We ran r2SCAN+rVV10 on the AlP (100)/CuCl (100) interface, lattice match 2 (remark: this method missed its lab check) and found that its conduction band discontinuity ΔEc (positive if higher in AlP) is -0.15 eV.

When the GaP (110)/Bi2O2Se (103) interface is calculated with r2SCAN+rVV10 with HSE06 band edges, the conduction band discontinuity ΔEc (positive if higher in GaP) is 1.82 eV.

When the Bi2O2Se (103)/AgLaOS (001) interface is calculated with r2SCAN+rVV10 with HSE06 band edges (remark: this method missed its lab check), the conduction band discontinuity ΔEc (positive if higher in Bi2O2Se) is -2.36 eV.

When Fm-3m PbS(100) on 6H SiC(10-10) is calculated with r2SCAN+rVV10 with HSE06 band edges (remark: this method missed its lab check), the conduction band discontinuity ΔEc (positive if higher in PbS) is -1.34 eV.

When the hexagonal MoS2 (0001)/PbI2 (0001) [4H polytype] interface is calculated with r2SCAN+rVV10 with HSE06 band edges (remark: this method missed its lab check), the conduction band discontinuity ΔEc (positive if higher in MoS2) is 0.39 eV.

We ran r2SCAN+rVV10 with HSE06 band edges on Cmc21 Bi2SiO5(100) on Cm InGa3N4(010) [wurtzite (11-20)] (remark: this method missed its lab check) and found that its conduction band discontinuity ΔEc (positive if higher in Bi2SiO5) is 0.57 eV.

When the ZnSnF6 (01-12)/BiAlO3 (11-20) interface is calculated with r2SCAN+rVV10 with HSE06 band edges, the conduction band discontinuity ΔEc (positive if higher in ZnSnF6) is -0.37 eV.

When Fm-3m Na2Se(111) on R-3m GeSb2Te4(0001) is calculated with r2SCAN+rVV10 with HSE06 band edges (remark: this method missed its lab check), the conduction band discontinuity ΔEc (positive if higher in Na2Se) is 2.13 eV.

When the NaCl (110)/Bi2S3 (100) interface is calculated with r2SCAN+rVV10 with HSE06 band edges, the conduction band discontinuity ΔEc (positive if higher in NaCl) is 3.53 eV.

When the hexagonal BN (0001)/PbS (100) interface is calculated with r2SCAN+rVV10 with HSE06 band edges, the conduction band discontinuity ΔEc (positive if higher in BN) is 2.92 eV.

When the BAs (110)/BiInO3 (010) interface is calculated with r2SCAN+rVV10 with HSE06 band edges (remark: this method missed its lab check), the conduction band discontinuity ΔEc (positive if higher in BAs) is 0.22 eV.

When the InSb (110)/GdVO4 (100) interface is calculated with r2SCAN+rVV10 with HSE06 band edges (remark: 4f levels left out; this method missed its lab check), the conduction band discontinuity ΔEc (positive if higher in InSb) is -0.31 eV.

When the CaMg2Bi2 (0001)/K2Se (111) interface is calculated with r2SCAN+rVV10 with HSE06 band edges (remark: this method missed its lab check), the conduction band discontinuity ΔEc (positive if higher in CaMg2Bi2) is -0.11 eV.

When the GeSb2Te4 (0001)/hexagonal CuAlO2 (10-10) interface is calculated with r2SCAN+rVV10 with HSE06 band edges (remark: this method missed its lab check), the conduction band discontinuity ΔEc (positive if higher in GeSb2Te4) is -1.87 eV.

We ran r2SCAN+rVV10 with HSE06 band edges on the Bi2GeO5 (110)/BiInO3 (100) interface (remark: this method missed its lab check) and found that its conduction band discontinuity ΔEc (positive if higher in Bi2GeO5) is -0.71 eV.

We ran r2SCAN+rVV10 with HSE06 band edges on the Bi12SiO20 (110)/ScAlN2 (110) [wurtzite (10-10)] interface and found that its conduction band discontinuity ΔEc (positive if higher in Bi12SiO20) is -1.64 eV.